Computed values

| Crystal | Space group | System | Theory | Remark | Result |
|---|---|---|---|---|---|
| adsorbed CH$_3$O on Sc–Si-terminated ScSi(010) (lattice constants ordered c < a < b) | - | - | rev-vdW-DF2 | - | net adsorbate charge (Bader partitioning of the electron density) -0.77 e; change in work function due to adsorption of one adsorbate per 1.16 nm² 0.00 eV; ω$_{max}$ of the adsorbate (harmonic) 2931 1/cm |
| Si$_2$ON$_2$ | Cmc2$_1$ | Cd$_{\mathrm{Si}}$ defect | r2SCAN with HSE06 band edges | an unsure finite-size correction; the host's gap may be too narrow; the carriers probably lie mostly on the host's atoms | ε(4-/2-) − E$_v$ 6.10 eV; E$_c$ − ε(4-/2-) 0.52 eV |
| wurtzite AlN with Zn on 25% of the cation sites and Si on 25% of the cation sites | - | stress-free, one quasi-random Al24Zn12Si12N48 cell, lowest unconstrained path found for polarization reversal in 48 formula units | r2SCAN meta-GGA | not checked against measurements | ΔE$_{sw}$ (switching barrier) 96.8 meV per formula unit |
| a-SiO$_2$ of ordinary density, built by bond switching, containing one interstitial Mg atom | - | q = +2 e, averaged over the simulation cells | r2SCAN meta-GGA | the glass is a bond-switching model | Bader charge of Mg at the transition state of migration 1.78 e; total magnetization at the diffusion saddle point 0 Bohr magnetons; d$_{NN}$(Mg) at the migration transition state 1.97 Å; glass strain energy at the top of the migration barrier 2.27 eV |
| gaseous As(CF3)⁺ | - | rearranged, cation of: (trifluoromethyl)arsenic | ωB97M-V//ωB97X-D3(BJ) | - | GS spin multiplicity 2 |
| antipolar Pbca phase of ZrO$_2$ with 6.25% Si substitution on the cation sublattice | - | polar-phase (001) in-plane lattice, ε$_∥$ = -1%, this phase in its lowest-energy epitaxial orientation, single quasirandom Zr$_{30}$Si$_2$O$_{64}$ supercell | r2SCAN+rVV10 | not checked against measurements | calculated bandgap energy (counting any defect levels) 3.97 eV |
| hydroxylated monoclinic HfO$_2$($\bar{1}$11) surface (2.3 terminal OH/nm², 2.3 bridging OH/nm²) | - | N atom (bonded to 2 C and Si, and to Hf of the surface) of intact adsorbed SiH(NMe2)3, at a coverage of 0.76/nm² | PBEsol ΔSCF on r2SCAN+rVV10 geometries | its lab check passed, but had no case like this | BE(N 1s) relative to E$_{vac}$ of the surface prior to adsorption (single-line experimental calibration) 404.17 eV |
| tetragonal ZrO$_2$ | - | Ag$_{\mathrm{i}}$ defect | r2SCAN meta-GGA | this charge state isn't settled | Bader charge of the Ag atom in charge state +4 1.05 e; Bader charge of the Ag atom in charge state +3 1.06 e |
| a-Ta$_2$O$_5$ slab with 4.7 surface OH per nm² | - | reaction Ru(tmm)(CO)3 → Ru(tmm)(CO)2* + CO (Ru(tmm)(CO)3 = tricarbonyl(trimethylenemethane)ruthenium) at a full inhibitor layer of butanethiol (bound by BuSH + OH* → C4H9S* + H2O; 3.1 per nm²), lateral cell area 1.27 nm², under 10 Pa of gas | transition-state theory on HSE06-D3(BJ)//r2SCAN+rVV10 | not checked against measurements; from a constrained structure, not a true saddle; one patch of a glass that a learned potential made; the slab has a lower form; with estimated vibrations | Arrhenius activation energy at 250 °C, relative to the adsorbed state 1.83 eV; log10 of the forward rate constant from the adsorbed state (s⁻¹) at 250 °C -4.9; log10 of the reverse rate constant in s⁻¹ at 250 °C 10.6; log10 of the fraction of impinging molecules that react at 250 °C -17.0 |
| wurtzite Ga0.75Sc0.25N with B on 8.33% of the cation sites | - | stress-free, one quasi-random Ga32Sc12B4N48 cell | HSE06 hybrid DFT | not checked against measurements | ε$_⊥$(0) relative to c at fixed strain 10.69; static dielectric constant along c at fixed strain 12.29 |
| Nb-site Al in amorphous Ni$_{60}$Nb$_{40}$ | - | unweighted average over sites | r2SCAN meta-GGA | this method missed its lab check; a learned potential made the glass; only 2 sites gave a value; sites were chosen for an easy hop of the host's atom | activation energy offset from niobium self-diffusion by vacancy hopping (migration energy difference minus vacancy binding energy) -0.26 eV |
| organosilicate glass (SiCOH) with CH2 as a quarter of its bridges (modelled as Si32C16O48H32) | - | reaction Si-C + HF → Si-F + H-C of one molecule with one Si-C bond, at one 1.86 Å bond picked as typical, with the attacked Si bonded to 2 O and 2 C, and the leaving C to 2 H and 2 Si at angles of 108°, 110° and 118° to the bond, with the molecule beside it, before it reacts | r2SCAN+rVV10 | the glass is a bond-switching model | Bader effective charge of the Si being attacked 3.04 e; Bader charge q(C) of the leaving atom -1.39 e; Bader charge on the F atom of the molecule -0.79 e; Bader charge on the transferred H atom 0.76 e |
| ZrSi$_2$ | Cmcm | O$_{\mathrm{i}}$ defect | PBEsol + defect scattering theory | not checked against measurements | direction-averaged residual resistivity per atomic percent in the dilute limit 27.8 μΩ cm per at.% |
| β-Si$_3$N$_4$ (0001) surface without adsorbates | - | surface Si atom (bonded to 3 N, and to C of the adsorbate; 0.3 Å below the adsorbate-free surface's top heavy atom) beside intact adsorbed CO, at a coverage of 0.67/nm² | HSE06 ΔSCF on r2SCAN+rVV10 geometries | its lab check passed, but had no case like this; the surface is metastable, as it has a lower form | BE(Si 2p3/2) relative to E$_{vac}$ of the surface prior to adsorption (single-line experimental calibration) 107.21 eV; Si 2p3/2 CLS relative to the substrate component 0.39 eV |
| the gas-phase ion-pair formation e⁻ + AlI → Al⁺ + I⁻ + e⁻ | - | - | PBE0-D3(BJ)//ωB97X-D3(BJ) | not checked against measurements | thermodynamic energy threshold E$_{thr}$ at 0 K 6.79 eV |
| Ta$_3$N$_5$ in non-crystalline form | - | reaction Ta-N + H2O → Ta-OH + H-N of one molecule with one Ta-N bond, single representative site, r(Ta–N) = 2.09 Å, 5 N on the attacked Ta, 4 Ta on the leaving N, angles to the bond 97°/99°/148° | r2SCAN+rVV10 | not checked against measurements; a learned potential made the glass; other bonds change too; the search is unsure in glasses with a metal | pre-reaction complex (PRC) formation energy from the free gas molecule and the empty glass host -0.60 eV |
| reaction H$_2$O + SiCl(OH)(OSiH$_3$)$_2$ → HCl + Si(OH)$_2$(OSiH$_3$)$_2$ in aqueous solution | - | pure water as a continuum only, non-dissociated solutes at 1 mol/L | PBE0-D3(BJ)/SMD//B3LYP-D4 | checked against only a few measurements | Gibbs free energy change for the reaction at 25 °C -7.9 kJ/mol |
| gas-phase dissociative ionization e⁻ + MgH(NEtMe) → Mg(NEtMe)⁺ (rearranged) + H + 2 e⁻ | - | - | ωB97M-V//ωB97X-D3(BJ) | not checked against measurements | thermodynamic energy threshold E$_{thr}$ at 0 K 9.63 eV |
| wurtzite Al0.67Sc0.33N with Hf on 2.08% of the cation sites and C on 2.08% of the anion sites | - | stress-free, one quasi-random Al31Sc16HfCN47 cell, single domain | HSE06 hybrid DFT | the same calculation in r2SCAN+rVV10 missed its lab check | piezoelectric coefficient d$_{33}$ 27.3 pm/V; piezoelectric coefficient d$_{31}$ -9.5 pm/V; piezoelectric coefficient d$_{15}$ -1.9 pm/V; film piezoelectric modulus d33,f under substrate clamping, along c 14.25 pm/V |
| the reaction cyclo[CH(SiCl2)CHCHCHCH]* → cyclo[CH(SiCl)CHCHCHCH]* + Cl* on Si-terminated MnP-type RhSi(011) (axes b < a < c) | - | - | harmonic transition-state theory on rev-vdW-DF2 | this method missed its lab check on barriers | log10 of the rate constant of the forward reaction in s⁻¹ at 200 °C 8.6; log10 of the rate constant of the forward reaction in s⁻¹ at 300 °C 9.3; log10 of the rate constant of the forward reaction in s⁻¹ at 400 °C 9.8; log10(k$_{rev}$/s⁻¹) at 300 °C, per site at unit coverages 9.6 |
| periclase (MgO) | - | V$_{\mathrm{Mg}}$–H$_{\mathrm{i}}$ complex, charge -1, atom: O with 5 Mg at 1.99 to 2.05 Å, 2.2 Å from the defect | PBEsol ΔSCF on r2SCAN geometries | such values missed their lab check | E$_B$(O 1s) − E$_B$(O 1s, perfect crystal) -1.10 eV |
| scission of surface-bound IrCl(CO) into surface-bound IrCl and CO on the Al/Ir termination of IrAl(110) | - | - | r2SCAN+rVV10//rev-vdW-DF2 | this method puts whole depositions too far uphill | energy of reaction with all species adsorbed separately -0.02 eV |
| gas-phase SiHCl$_3$ + Al(CH$_3$)$_3$ ligand-exchange product complex before dissociation into SiHCl$_2$CH$_3$ and Al(CH$_3$)$_2$Cl | - | singlet state | r2SCAN-D4//ωB97X-D3(BJ) | not checked against measurements | 298 K enthalpy referenced to the isolated reactants -129.9 kJ/mol |
| Si(001)-(2×1):Cl surface | - | band of the antisymmetric deformation of GeH3 bonded to Ge (2 modes per cell) at the reacting site after the step GeH4(g) + Cl* → GeH3* + HCl(g) (at a surface Ge atom next to Si), 2.4 nm² surface cell | rev-vdW-DF2 | not checked against measurements; the product may have lower forms | per-cell infrared absorption intensity for light polarized normal to the surface 0.3 km/mol |